HSE run on RbKCs2S6 [Cm] finished: calculated band gap = 2.59 eV